HISS + transition-state theory with a kT/h prefactor predicts that an O vacancy near the interface of SiO2 on Si0.75Ge0.25(001) at the in-plane lattice constant of Si (0.1 Å into the amorphous SiO2 from interface 1, total charge 0, reaction: Si-Si + H2 → Si-H + H-Si) (remark: one path at one site in one model; not checked against measurements) has a log₁₀ of the forward reaction rate (s⁻¹) including zero-point energy at 125 °C of -16.0, a log₁₀ of the forward reaction rate (s⁻¹) including zero-point energy at 400 °C of -3.9, a log10(k_rev/s⁻¹) with zero-point energy correction at 125 °C of -24.6 and a log10(k_rev/s⁻¹) with zero-point energy correction at 400 °C of -9.0.